DFT results

| crystal | space group | theory | Voigt–Reuss–Hill shear modulus [GPa] | aggregate Young's modulus Y (VRH) [GPa] | frequency of the highest optical mode at Γ in the computed cell [cm-1] | excess enthalpy over a mechanical mixture of Pm Sn₄Hg₂S₃Te₃ and Pm Sn₄Hg₂Se₃Te₃ [meV atom⁻¹] | ν_VRH | polycrystalline longitudinal sound velocity [km/s] |
|---|---|---|---|---|---|---|---|---|
| ordered Sn₂HgSe₀.₅STe₁.₅ | Pm | PET-MAD-S 1.6 (machine-learned potential) | 11.96 | 32.29 | 260.4 | 2.837 | 0.350 | 2.864 |